MnTe (space group Fm-3m, cubic) by HSEsol (remark: not the ground state) -> maximum atom-resolved spin moment 4.454 Bohr magnetons [measured: MnTe (NiAs type, P63/mmc): ordered moment = 5 μB (for Mn)]